Formula & Case & Method & Remark & E_ads of the reactant prior to reaction (more negative = stronger binding) [eV] & Product energy with respect to the separated reactants [eV] \\
\hline
Ge(111) covered by 1 ML H (one per top Ge atom) & etch step (*Ge)3GeBr + HF(g) → (*Ge)2GeBrF + *GeH (HF breaking the Ge-Ge back bond), 1.25 nm² cell & RPBE//r²SCAN+rVV10 & not checked against measurements & -0.10 & 1.02 \\